Calculated properties

La2NiMnO6 (P21/c) | r2SCAN+U | closest approach in energy of the top valence band to the next lower band around the VBM 0.00 eV | effective hole mass mh* along the direction of smallest mass 0.74 m0 | mh* along the heaviest direction 2.92 m0 | splitting between the top two valence bands at the VBM 0.01 eV | splitting between the spin-up and spin-down conduction band minima 1.04 eV | energy separation between the VBM and the opposite-spin valence band edge 0.59 eV
CuHgSCl (Pmma) | r2SCAN+D4 | closest approach in energy of the top valence band to the next lower band around the VBM 0.00 eV | effective hole mass mh* along the direction of smallest mass 0.42 m0 | mh* along the heaviest direction 16.69 m0 | splitting between the top two valence bands at the VBM 0.05 eV | ratio of largest to smallest in-plane hole effective mass 11.4 | smallest effective mass of holes parallel to the layers 0.42 m0
grumiplucite (Bi2HgS4) | r2SCAN+D4 | closest approach in energy of the top valence band to the next lower band around the VBM 0.02 eV | effective hole mass mh* along the direction of smallest mass 0.43 m0 | mh* along the heaviest direction 3.78 m0 | splitting between the top two valence bands at the VBM 0.11 eV | m*_max (electrons and holes, all directions) 3.78 m0
Zn3Te2I2 (Pmc2_1) | r2SCAN+D4 | closest approach in energy of the top valence band to the next lower band around the VBM 0.14 eV | effective hole mass mh* along the direction of smallest mass 0.23 m0 | splitting between the top two valence bands at the VBM 0.22 eV | average in-plane hole effective mass 0.38 m0 | splitting between the spin-up and spin-down conduction band minima 0.00 eV | energy separation between the VBM and the opposite-spin valence band edge 0.00 eV
inverse spinel NiAl2O4 (Imma) | r2SCAN+U | closest approach in energy of the top valence band to the next lower band around the VBM 0.19 eV | effective hole mass mh* along the direction of smallest mass 0.62 m0 | splitting between the top two valence bands at the VBM 0.39 eV | splitting between the spin-up and spin-down conduction band minima 0.00 eV | energy separation between the VBM and the opposite-spin valence band edge 0.00 eV